Calculated properties

cristobalite-like GeSe₂ in No. 122, point defect Clᵢ | DD-RSH-CAM (remark: this charge state isn't settled) | distance from the Cl atom to its nearest neighbour, Ge (charge -3) 2.31 Å